Calculated properties

We ran LAK on GaSiO3 (P-31m, #162) and found that its calculated band-gap energy is 4.63 eV.

When Hf4Mn2Ir4NiPtAl4 (I-42m, #121) is calculated with DFT (r2SCAN), the mass density is 13.51 g/cm3, the mean nearest-neighbor separation is 2.669 Å, the a-axis length is 6.184 Å, the lattice constant c is 12.56 Å, the average distance from Ni to its 8 nearest neighbors is 2.693 Å and the average distance from Pt to its 8 nearest neighbors is 2.749 Å.

When the (10-10) Nb2Ru surface (P-3m1, #164) (film thickness 11.7 Å) is calculated with r²SCAN+SOC (remark: doubtful: it includes the strain energy of another functional's geometry), the surface energy per unit area is 2.74 J/m^2.

We ran hybrid DFT (HSE06) on the (110) surface of HfRu2Ge (Fm-3m) (6.6 Å film) (remark: doubtful) and found that its electronic DOS in a window of about ±0.2 eV centered on the Fermi energy is 0.467 states/eV per atom.

When P replacing O (site 2 of 5) in Li4MoO5 (P-1, #2) (1 of 20 replaced) is calculated with r²SCAN+D3(BJ)-ATM, the substitutional energy is 7.16 eV.

Experiment gives undoped ZrO2 (phase not stated) a band gap of 5.8 eV (indirect). When a neutral O-site vacancy in rutile-type zirconia (24 atoms/cell) is calculated with HSE06@PBE, the calculated max. energy gap near EF is 3.549 eV and the calculated E_LUMO − E_HOMO is 1.625 eV.

We ran DFT (r2SCAN) on the (100) Ti3GaAl2 surface (C2/m, #12) (film thickness 16.9 Å) and found that its mean nearest-neighbor separation is 2.773 Å, its geometric slab thickness excluding atomic radii is 15.62 Å and its closest atom–atom distance is 2.713 Å.

When a neutral O interstitial in In2GaN3 (Cc) (36-atom cell, from the pure elements) is calculated with r²SCAN+rVV10, the formation enthalpy is 0.87 eV.

When Sb replacing Pb (next to 5 S and 1 Se) in Pb3S2Se (P4/mmm, #123) (1 of 12 replaced) is calculated with PET-OMAD-S (machine-learned potential), the substitutional energy is 0.98 eV.

We ran DFT-PBEsol on the (001) manganese diantimonide surface (Pa-3, #205) (film thickness 12.9 Å) and found that its WF is 4.22 eV.

We ran PET-OMat-S (machine-learned potential) on La2CoAg (P2_1/m, #11) (remark: doubtful: it relaxed to a cell whose proportions differ from the given one's by over 8%) and found that its bulk modulus K is 46 GPa.

We ran HSE12 on the (001) SrBiAs surface (Cmcm, #63) (film thickness 10.8 Å) and found that its WF is 3.74 eV.

We ran v2-sregTM on the (110) Zr4Ru surface (I4/m, #87) (film thickness 11.0 Å) and found that its electronic DOS in a window of about ±0.2 eV centered on the Fermi energy is 1.048 states/eV per atom.

We ran HISS on ScFe4Si2 (P4_2/mnm, #136) and found that its magnetic moment per atom is 1.47 μB/atom.

When the (100) magnesium titanate surface (P-1, #2) (film thickness 10.0 Å) is calculated with r²SCAN+rVV10, the surface energy per unit area is 0.99 J/m^2.

When the (0001) BaMg3 surface (P6_3/mmc, #194) (film thickness 8.0 Å) is calculated with DFT (r2SCAN), the electronic DOS in a window of about ±0.2 eV centered on the Fermi energy is 0.893 states/eV per atom.

When the (101) surface of Hf5NbFe4 (P4/mmm) (9.2 Å film) is calculated with N12 (remark: doubtful), the magnetic moment per atom is 0.15 μB/atom.

When Ag substituting for Co (12-fold site) in Co2Al5 (P63/mmc) (1 in 8) is calculated with DFT-PBEsol, the substitutional energy is 2.00 eV.

When Zn replacing Ge in Ca3Ru4Ge4 (I-43m, #217) (1 of 12 replaced) is calculated with DFT (r2SCAN), the a-axis length is 7.565 Å, the average distance from the dopant site to its 4 nearest neighbors is 2.532 Å and the ΔV_atom/V_atom is 0.216 %.

When ordered Sn0.5Si0.5O2 (P6_3, #173) is calculated with rigid-ion Morse (force field) (remark: doubtful), the bulk modulus K is 98 GPa.

When the (100) surface of V5Au (Cmmm) (4.4 Å film) is calculated with hybrid DFT (HSE06), the electronic DOS in a window of about ±0.2 eV centered on the Fermi energy is 0.864 states/eV per atom.

When S replacing O (site 1 of 4) in MgNiP2O7 (C2, #5) (1 of 21 replaced) is calculated with hybrid DFT (HSE06) (remark: doubtful: it includes the strain energy of another functional's geometry), the substitutional energy is 4.89 eV.

We ran DFT-PBEsol on Rb replacing Cs in CsNa2P (Pmmn, #59) (1 of 8 replaced) and found that its calculated max. energy gap near EF is 0.309 eV and its calculated E_LUMO − E_HOMO is 0.309 eV.

We ran DFT-PBEsol on tungsten diarsenide (Cmc2_1, #36) and found that its atomic volume is 16.8 Å³ per atom.